Hf2ZrMoO8 (space group Amm2)
functional: DFT (LDA)
magnetic moment per atom: 0.17 μB/atom

CdMg2SeTe2 (space group P3m1, No. 156)
functional: PET-MAD-S 1.6 (machine-learned potential)
single-crystal elastic constant C44: 12.94 GPa
ν_VRH: 0.338
speed of sound (longitudinal, polycrystalline): 3.717 km s⁻¹
polycrystalline shear wave velocity: 1.840 km s⁻¹
Debye temperature from elastic constants: 194.4 K

LaMnAu2 (space group P4/mmm, No. 123), biaxially strained by +2% in the (001) plane
functional: DFT-PBEsol
magnetic moment per atom: 1.02 μB/atom

Cu2SeBr2 (space group Pmmm, No. 47)
functional: r2SCAN+D3(BJ)
volume per atom: 26.4 A^3/atom